First-principles data

Q: What does r²SCAN give for a lanthanum-on-silicon substitution in 4H-SiC [P6_3mc] (lattice site of multiplicity 2 and Wyckoff letter a, bonded to 4 C, bond lengths averaging 1.88 Å)?
A: The nearest-neighbor La-C distance (charge state +2) is 2.27 Å, the off-center displacement of La (charge state +2) is 0.09 Å, the nearest-neighbor La-C distance (charge state 0) is 2.29 Å, the off-center displacement of La (charge state 0) is 0.19 Å, the nearest-neighbor La-C distance (charge state -1) is 2.31 Å and the off-center displacement of La (charge state -1) is 0.01 Å.